DFT results

Within optB88-vdW, a neutral Nb monovacancy in NbWS4 (P1) (36 atoms per supercell) is found to have a density of states within about 0.4 eV of the Fermi level of 0.515 states/eV per atom.
A (010) film of TlCdSb (about 10 Å thick, with In for the outermost Tl) was studied in DFT-PBEsol, where its electron affinity equals 4.0 eV.
Within DFT (LDA), LaZn2GaGe(010) (Imm2) (6.4 Å thin film) is found to have a work function of 4.2 eV.
Within DFT-PBEsol, the (11-20) surface of K6AsBi (P-6m2) (11.9 Å film) is found to have an electron affinity of 2.5 eV.